Calculated properties

HSEsol run on AgZn2GaS2Se2 in Cm finished: computed electronic band gap = 1.32 eV
r²SCAN run on CoRuNi2Cu8 in I4/mmm finished: V/N = 11.5 Å3/atom
r²SCAN+D3(BJ) run on C4H6S2 in Fdd2 finished: volumetric mass density = 1.315 g cm⁻³, average nearest-neighbour interatomic distance = 1.194 Å, length of lattice vector b = 34.37 Å, c = 5.086 Å, first-shell ⟨d⟩ at the S site = 1.345 Å
r²SCAN+D3(BJ)-ATM run on Rb₂SiSb₂ in Ibam finished: computed electronic band gap = 0.83 eV
SevenNet-l3i5 (machine-learned potential) run on ZrTiCrC in P6̄m2 (remark: doubtful: it relaxed to a cell whose proportions differ from the given one's by over 8%) finished: Hill shear modulus = 48.02 GPa, Hill-averaged Young's modulus = 130.6 GPa, elastic tensor component C11 = 221.1 GPa, elastic tensor component C12 = 108.3 GPa, elastic tensor component C13 = 126.3 GPa, elastic tensor component C33 = 238.7 GPa
mBEEF run on Rh₄AuMg₃ in I4₁/amd, pressure: 2.5 GPa finished: electronic DOS in a window of about ±0.4 eV centered on the Fermi energy = 0.774 states/eV per atom
PBEsol run on CuRhSnSe₄ in Imma finished: formation energy = -0.40 eV atom⁻¹
PBEsol run on Nb₂Ti₄Cu₃ in P3̄m1 finished: V/N = 14.8 Å3/atom
PBEsol run on ZnGaAlS4 in I-4, +2.4% biaxial strain in the (001) plane finished: orientationally averaged effective hole mass (harmonic average) = 0.553 m_e, strain energy per atom = 4.197 meV atom⁻¹, average in-plane normal stress (+ tensile, − compressive) = 1.416 GPa
rev-vdW-DF2 run on In₃Al₃S₂Te₄ in Cm, keeping the In₃Ga₃S₂Te₄ lattice finished: computed minimum vertical band gap = 0.985 eV
PET-OMAD-S (machine-learned potential) run on LaPdZn2Si in Imm2 (remark: doubtful: it relaxed to a cell whose proportions differ from the given one's by over 8%; without LO-TO splitting) finished: top zone-centre optical mode = 300 cm⁻¹
SCAN+rVV10 run on Hf₆VSb₂ in P6̄2m finished: electronic DOS in a window of about ±0.2 eV centered on the Fermi energy = 0.757 states/eV per atom